First-principles data

crystal  system  functional  remark  result
the reaction Rh(Me-amd)(CO)2* → Rh(Me-amd)(CO)* + CO* on Rh(111) precovered with 6.4 CH3 per nm²  1.57 nm² cell, Me-amd: N,N'-dimethylacetamidinate  harmonic transition-state theory on rev-vdW-DF2  this method missed its lab check on clean surfaces' barriers; the saddle has no imaginary mode on a rigid slab; may be too fast, as any rise to the separated fragments isn't counted  decadic logarithm of the forward rate coefficient in s⁻¹ at 200 °C 11.9; decadic logarithm of the forward rate coefficient in s⁻¹ at 300 °C 12.1; decadic logarithm of the forward rate coefficient in s⁻¹ at 400 °C 12.3
the reaction Ir(cyclo[CCHCHCHCH])(C2H4)2* → Ir(C2H4)2* + cyclo[CCHCHCHCH]* on Ir(100)  -  harmonic transition-state theory on rev-vdW-DF2  this method missed its lab check on barriers; an adsorbate's ring lies on the surface, and has nearly left its metal  decadic logarithm of the forward rate coefficient in s⁻¹ at 200 °C 7.9; decadic logarithm of the forward rate coefficient in s⁻¹ at 300 °C 8.8; decadic logarithm of the forward rate coefficient in s⁻¹ at 400 °C 9.4
reaction HI* → H* + I* on Ru(0001) precovered with 1.9 chd per nm²  1.59 nm² cell, chd: 1,3-cyclohexadiene  harmonic transition-state theory on rev-vdW-DF2  this method missed its lab check on clean surfaces' barriers; the saddle is mainly another motion than the bond's breaking  decadic logarithm of the forward rate coefficient in s⁻¹ at 200 °C 13.0; decadic logarithm of the forward rate coefficient in s⁻¹ at 300 °C 13.1; decadic logarithm of the forward rate coefficient in s⁻¹ at 400 °C 13.1; log10(k_rev/s⁻¹) at 300 °C, per site at unit coverages -6.6